Computed values

compound	symmetry	system	method	result
Pb5Mg2Se2Te5	R3m	-	r2SCAN	calculated band gap 0.77 eV
TiHfCN	#160	-	r2SCAN	E_f -1.57 eV per atom
Hf2NbGe2	P4/mbm	-	r2SCAN	DOS within ~0.2 eV of EF 0.401 states/eV per atom
LaEu₂Al₆Ge₆	#162	-	PET-OMat-S (machine-learned potential)	cell volume per atom 22.5 Å3/atom
Hg₂Cd₆S₇Se	#156	-	PBEsol	photon energy at which the absorption coefficient reaches 10 μm⁻¹ 2.347 eV; reflectance at 589 nm 23.17 %; 589 nm refractive index 2.805; optical extinction coefficient at a wavelength of 589 nm 0.354; 193 nm refractive index 2.458; optical extinction coefficient at a wavelength of 193 nm 1.948
Fe₃CoPtNi₇	#47	ε_biax = -1% in the (001) plane	MACE-MPA-0 (machine-learned potential)	ΔE vs. the undeformed cell 2.114 meV/atom; avg. in-plane stress (+ = tension) -2.973 GPa
YInF₆	#148	-	PBEsol	VRH shear modulus G 16.42 GPa; E_Hill 15.54 GPa; elastic modulus C11 28.80 GPa; elastic modulus C12 -27.89 GPa; elastic modulus C13 1.25 GPa
LaPt₄Si	#65	-	MACE-MPA-0 (machine-learned potential)	cell volume per atom 18.3 Å3/atom